| compound | system | theory | remark | stable charge state with the Fermi level at the valence band maximum of bixbyite In₂O₃ [e] | stable charge state with the Fermi level at the conduction band minimum of bixbyite In₂O₃ [e] |
|---|---|---|---|---|---|
| near-interface Cu_In after H addition in a stack of amorphous Al₂O₃ on (001)-oriented bixbyite In₂O₃ | in the bixbyite In₂O₃ region, d = 3.7 Å from interface 1 | HSE | one site in one model; shallow levels aren't counted | 1 | 0.00 |